Within DFT (r2SCAN), interstitial beryllium at the 90° Shockley partial with an indium core in InP (F-43m, #216) (Burgers vector 1/6⟨112⟩, line along ⟨110⟩, glide plane (111), core structure: glide set, with the double-period reconstruction, one defect per 16.7 Å of line) is found to have a distance from Be to its nearest atom (in the bulk, charge +2) of 2.22 Å and a Löwdin charge of Be (in the bulk, charge +2) of 1.46 e.
Beryllium impurity on a silicon site at a pure-edge Lomer dislocation in Si (Fd-3m, #227) (Burgers vector 1/2⟨110⟩, line along ⟨110⟩, glide plane (001), core structure: 5/7 ring, one defect per 15.4 Å of line) was studied in DFT (r2SCAN) (remark: the crystal between the cell's cores is strongly sheared), where its distance from Be to its nearest atom (at the core, charge -2) equals 2.28 Å, its Löwdin charge of Be (at the core, charge -2) equals 1.33 e, its distance of its best site from the core's centre (charge -2) equals 3.1 Å and its excess Voronoi volume of its best site in the clean core (charge -2) equals 20.7 %.